{"compound": "HfF4 adsorbed on amorphous SiO2 with 4.1 OH per nm²", "system": "coverage 0.69 per nm², intact", "method": "RPBE-D3//r2SCAN+rVV10", "remark": "the same calculation in r2SCAN+rVV10 missed its lab check; one small patch, and a learned potential made the glass; the surface is metastable, as it has a lower form", "E_ads (negative for stable adsorption) [eV]": -1.01}
{"compound": "HNEt2 adsorbed on hydroxylated anatase TiO2(001), with 4.7 terminal OH per nm²", "system": "coverage 0.78 per nm², intact", "method": "rev-vdW-DF2//r2SCAN+rVV10", "remark": "not checked against measurements; the real surface's reconstruction is left out; at best metastable, as a reacted form is lower in r2SCAN+rVV10", "E_ads (negative for stable adsorption) [eV]": -0.97}